DFT results

## A-type La2O3, Hf_La–Sr_La complex, charge 0, on the O site with 4 La at 2.37 to 2.45 Å, atom: Sr with 7 O at 2.43 to 3.02 Å, part of the defect
PBEsol ΔSCF on r2SCAN geometries results
remark: such values missed their lab check, which had only other elements
Sr 3d core-level binding energy shift relative to substitutional Sr on the La site in charge state -1: 0.32 eV

## monoclinic HfO2, Sr_Hf–Cu_i complex, charge -1, atom: Sr with 7 O at 2.27 to 2.47 Å, part of the defect
PBEsol ΔSCF on r2SCAN geometries results
remark: such values missed their lab check, which had only other elements
Sr 3d core-level binding energy shift relative to substitutional Sr on the Hf site in charge state -2: 0.34 eV